Calculated properties

Crystal  Space group  Case  Functional  Remark  Double donor level (2+/+) above Ev [eV]  Acceptor ionization energy (0/-) [eV]
tetragonal BaTiO3  P4mm  Rh on Ba's site  G₀W₀@r²SCAN + r²SCAN relaxation energies  the perfect host is probably unstable at 0 K; less sure for a partly filled d or f shell; the host's gap is unsure; a doubtful quasiparticle; not converged with the cell's size; not checked against measurements  0.57  2.44